DFT results

compound  space group  functional  calculated widest DOS gap near the Fermi level EF [eV]  calculated gap between the highest occupied and lowest unoccupied levels [eV]
Ba2SrTi3O9  Pm  DFT-HSE06  3.566  3.566